Simulation summary

Crystal & Theory & Remark & Result \\
\hline
a-GeTe (atomic ratio Ge:Te = 33:67) & r²SCAN+D3 & a learned potential made the glass & calculated energy gap excluding band tails 0.917 eV \\
amorphous Al52Hf48 oxynitride with 11% N & r²SCAN+rVV10 & a learned potential made the glass & density 6.625 g/cc; Young's modulus 151.625 GPa; average cation coordination 5.247; average distance between bonded atoms 1.983 angstrom; formation energy E$_f$ -3.226 eV/atom \\
a-Zr$_{30.8}$La$_3$O$_{66.2}$ & r²SCAN+rVV10 & a learned potential made the glass & electronic dielectric constant 4.74; ε$_s$ 24.9 \\
amorphous In49Sn28Si23 oxide & r²SCAN & a learned potential made the glass & low-frequency dielectric constant 13.414 \\
amorphous Ta67Ge24Ba9 oxide & r²SCAN+rVV10 & a learned potential made the glass & c$_v$ (harmonic, 500 K) 0.379 J/g·K; c$_v$ (harmonic, 600 K) 0.393 J/g·K \\
a-SiB$_{0.099}$ (2.336 g/cm3) & r²SCAN+rVV10 & a learned potential made the glass; this method failed its lab check; its conductivities tend to be low & κ$_{AF}$ at 600 K 0.860 W m-1 K-1 \\
glassy Al$_{0.52}$La$_{0.29}$Ta$_{0.1}$Si$_{0.09}$O$_x$ & HSE06 & a learned potential made the glass & calculated band gap (tail states included) 5.447 eV \\
a-GeSbS (atomic ratio Ge:Sb:S = 49:15:36) & r²SCAN+rVV10 & a learned potential made the glass; this method failed its lab check; its conductivities tend to be low & κ$_{AF}$ at 600 K 0.228 W m-1 K-1 \\
amorphous Sr37Al33Si30 oxide & r²SCAN+rVV10 & a learned potential made the glass; this method failed its lab check; its conductivities tend to be low & κ$_{AF}$ at 100 K 0.380 W m-1 K-1; κ$_{AF}$ at 150 K 0.501 W m-1 K-1; κ$_{AF}$ at 200 K 0.581 W m-1 K-1; κ$_{AF}$ at 250 K 0.636 W m-1 K-1; κ$_{AF}$ at 400 K 0.729 W m-1 K-1; κ$_{AF}$ at 500 K 0.761 W m-1 K-1 \\
a-Ti$_{19}$Zr$_{11.8}$Al$_3$O$_{66.2}$ & r²SCAN+rVV10 & a learned potential made the glass; this method failed its lab check; its conductivities tend to be low & κ$_{AF}$ at 100 K 0.501 W m-1 K-1; κ$_{AF}$ at 150 K 0.736 W m-1 K-1; κ$_{AF}$ at 200 K 0.908 W m-1 K-1; κ$_{AF}$ at 250 K 1.03 W m-1 K-1; κ$_{AF}$ at 400 K 1.23 W m-1 K-1; κ$_{AF}$ at 500 K 1.30 W m-1 K-1 \\
a-Zr–Al–Si–Hf–O–N (20.1 at.% Zr, 9.3 at.% Al, 7.3 at.% Si, 1.9 at.% Hf, 39.3 at.% O and 22.1 at.% N) & r²SCAN+rVV10 & a learned potential made the glass & k$_{min}$(300 K) in the Cahill-Pohl model 1.2 W m-1 K-1; Cahill minimum lattice thermal conductivity κ$_{min}$ at high temperature 1.4 W m-1 K-1; v$_L$ 6.61 km s⁻¹; v$_T$ 3.56 km s⁻¹ \\
amorphous Al50Si20Hf18La12 oxide & r²SCAN+rVV10 & a learned potential made the glass & density 4.871 g/cc; Young's modulus 122.121 GPa; average cation coordination 5.126; average distance between bonded atoms 1.973 angstrom; formation energy E$_f$ -3.346 eV/atom \\